With HSE06 + SOC, we obtain for the Si/SiGe (Ge content 65.625%) heterojunction grown on Si0.5Ge0.5(001) a conduction band offset of Si0.34375Ge0.65625 with respect to Si of 0.548 eV, a valence band offset of Si with respect to Si0.34375Ge0.65625 of -0.430 eV, a calculated bandgap of Si of 0.793 eV and a calculated bandgap of Si0.34375Ge0.65625 of 0.911 eV.
Calculations on cubic GaN(110) with a cubic CdSe(110) overlayer with r2SCAN+rVV10 with HSE06 band edges yield a valence band offset of CdSe with respect to GaN of 0.49 eV and a conduction band offset of CdSe with respect to GaN of -1.12 eV.
Calculations on a V2H/3C-SiC(001) stack with r2SCAN with HSE06 band edges (remark: this method failed its lab check) yield a Schottky barrier height for electrons of 0.60 eV and a Schottky barrier height for holes of 1.62 eV.
With r2SCAN+rVV10 with HSE06 band edges, we obtain for orthorhombic K2S3(110) with a cubic TmNiSb(110) overlayer (remark: 4f levels left out) a valence band offset of TmNiSb with respect to K2S3 of 0.69 eV and a conduction band offset of TmNiSb with respect to K2S3 of -1.29 eV.
Calculations on a rhombohedral Sb(0001) contact to tetragonal CuBS2(103) with r2SCAN+rVV10 with HSE06 band edges (remark: this method failed a lab check: a barrier's change between two metals on one substrate) yield a Schottky barrier height for electrons of 1.36 eV and a Schottky barrier height for holes of 1.38 eV.
Calculations on cubic ThP(100)/tetragonal Cu2WS4(001) with r2SCAN+rVV10 yield a closest atomic contact across the interface of 2.87 Å and an interface dipole Δ of -1.52 eV.
With DFT (r2SCAN), we obtain for a Ba/N-terminated diamond(001) stack an interface energy of 1.78 J/m².
With r2SCAN+rVV10 with HSE06 band edges, we obtain for rhombohedral NaHF2(01-12) with a tetragonal BiOF(001) overlayer a valence band offset of BiOF with respect to NaHF2 of 2.41 eV.
Calculations on the InAlSb (In content 6.25%)/In0.5625Ga0.4375As0.1875Sb0.8125 heterojunction grown on GaSb(001) with HSE06 + SOC yield a conduction band offset of In0.5625Ga0.4375As0.1875Sb0.8125 with respect to In0.0625Al0.9375Sb of -0.797 eV, a valence band offset of In0.0625Al0.9375Sb with respect to In0.5625Ga0.4375As0.1875Sb0.8125 of -0.392 eV, a calculated bandgap of In0.0625Al0.9375Sb of 1.402 eV and a calculated bandgap of In0.5625Ga0.4375As0.1875Sb0.8125 of 0.213 eV.
Calculations on R-3m CaCN2(01-12) on R-3m RbHoS2(0001) with r2SCAN+rVV10 with HSE06 band edges (remark: 4f levels left out) yield a valence band offset of CaCN2 with respect to RbHoS2 of -3.02 eV and a conduction band offset of CaCN2 with respect to RbHoS2 of -1.32 eV.
Calculations on Ge0.96875Sn0.03125/Zn0.9375Mg0.0625Se on GaAs(110) with HSE06 + SOC (remark: this method failed a lab check: barrier for electrons) yield a conduction band offset of Zn0.9375Mg0.0625Se with respect to Ge0.96875Sn0.03125 of 0.107 eV.
With r2SCAN+rVV10, we obtain for Re(0001) on HfO2(101) (tetragonal zirconia structure) (remark: this method failed a lab check: a work of adhesion's change between two substrates) a separation work of 1.51 J/m², a min(W_sep, 2γ_metal) of 1.51 J/m² and a wetting angle of 122 °.
Calculations on NiGe(010) film on Ge(001) substrate, Pt on the Ni site at the interface (1.55 × 10¹⁴ atoms per square centimeter) with hybrid DFT (HSE06) (remark: an idealized interface; the same calculation in r2SCAN failed its lab check) yield a substitutional impurity energy on the nickel site in the second atomic plane of NiGe, referenced to the principal interface site of 0.00 eV and a relative energy (Ni site in bulk-like NiGe vs. main interface site) of 0.36 eV.
With r2SCAN with HSE06 band edges, we obtain for Al on AlGaAs2(001) (remark: this method failed a lab check: a barrier's change between two contacts on one III–V crystal; this method failed a lab check: a barrier's change between two nitrides or other such compounds on Si or Ge) a Schottky barrier height for electrons of 0.93 eV and a Schottky barrier height for holes of 0.81 eV.
With r2SCAN+rVV10, we obtain for cubic Ir(111)/monoclinic Nb2O5(100) (remark: this method failed a lab check: work of separation) an ideal work of separation (W_sep) of 1.69 J/m².
With r2SCAN with HSE06 band edges, we obtain for a PdGe/Ge(111) stack a Schottky barrier height for electrons of 0.69 eV and a Schottky barrier height for holes of -0.04 eV.